Simulation summary

formula, space group, system, method, formation energy [eV]
Ca2RhPt3Si4, P-4m2, "neutral point defect Vac_Pt (4-fold site), 40-atom cell, from the pure elements", PET-MAD-S 1.6 (machine-learned potential), 2.83